First-principles data

| compound | symmetry | functional | remark | electron effective mass [m0] |
|---|---|---|---|---|
| In3Ga5N8 | P3m1 | LDA | - | 0.08 |
| Pb2SeBr2 | R-3m | LDA | - | 0.24 |
| tetragonal MgBeGe2As4 | I-4, tetragonal | PBEsol | - | 0.19 |
| monoclinic Ba2CdAl2O6 | C2/m, monoclinic | HSE06 | - | 0.37 |
| monoclinic Lu3CuAg2O6 | C2/m, monoclinic | r2SCAN | - | 0.57 |
| BeSnPAs | I212121 | LMBJ | - | 0.35 |
| rhombohedral TlPbTeI | R3m, rhombohedral | PBEsol | doubtful | 0.21 |
| Ba2MgS2BrCl | I4mm | HSE06 | - | 0.75 |
| orthorhombic RbLi2Sb | Amm2, orthorhombic | HSE06 | - | 0.23 |
| In2Al3PAs4 | I-4m2 | LDA | - | 0.08 |
| trigonal Rb2LiAlF6 | P-3m1, trigonal | r2SCAN | - | 0.53 |
| monoclinic Sr6SeTe5 | C2/m, monoclinic | HSE06 | doubtful | 0.35 |
| trigonal ordered Hg0.25Zn0.75Se | P3m1, trigonal | PBEsol+U | - | 0.06 |
| SnGe2Si7 | R3m | HSE06 | - | 0.28 |
| monoclinic CsRbLi3Br5 | Cm, monoclinic | BEEF-vdW | - | 0.39 |
| cubic Ca2AlAsO6 | Fm-3m, cubic | PBEsol | - | 0.34 |
| trigonal Cd3HgMn2Te6 | P3m1, trigonal | r2SCAN+rVV10 | not the ground state | 0.07 |
| monoclinic SnTiO3 | P21/m, monoclinic | optB88-vdW | doubtful | 3.10 |
| tetragonal Ga2SSe2 | I41md, tetragonal | PBEsol | - | 0.20 |
| rhombohedral ScZnAsO | R-3m, rhombohedral | BLYP | - | 1.08 |
| tetragonal CsKH2Cl4 | I422, tetragonal | OFR2 | - | 0.45 |
| tetragonal Cu2GaAlTe4 | I-42m, tetragonal | PBEsol | doubtful: the gap is so narrow that the bands may be inverted | 0.17 |
| tetragonal NaCuC2 | P4/mmm, tetragonal | SG4 | - | 0.34 |
| triclinic LuIn3O4F4 | P1, triclinic | PBEsol | - | 0.30 |